At the r²SCAN level, MnV3S8 (manganese vanadium sulfide) in P6_3mc shows a vibrational Helmholtz energy A_vib at 50 K of 43 meV/atom, a vibrational Helmholtz energy A_vib at 100 K of 41 meV/atom, a vibrational Helmholtz energy A_vib at 200 K of 29 meV/atom, a vibrational Helmholtz energy A_vib at 298 K of 7 meV/atom, a vibrational Helmholtz energy A_vib at 600 K of -102 meV/atom and a vibrational Helmholtz energy A_vib at 1000 K of -304 meV/atom.